Calculated properties

PET-MAD-S 1.6 (machine-learned potential) gives $\mathrm{Sb_{Sn}}$ (next to 3 S and 3 Se) in Pb$_{3}$Sn$_{2}$S$_{4}$Se (space group No. 8) (1/6 substitution) an energy of substitution of 0.9 eV.
HSE06@PBE gives wurtzite gallium(III) arsenide(10-10) (space group No. 186) (film thickness 7.0 Å) an IP of 5.4 eV. In experiments on GaAs (F-43m), the ionisation energy is 5.5 eV (sum of gap and electron affinity).
DFT (PBEsol) gives rocksalt zirconium monocarbide(001) (film thickness 18.7 Å) a specific surface energy of 1.8 J m⁻². When ZrC (Fm-3m) is measured, the mean surface energy is 0.9 J/m².
DFT (PBEsol) predicts that alpha-nickel monosulfide(11-20) (space group No. 194) (film thickness 6.8 Å) has an electron work function of 5.0 eV.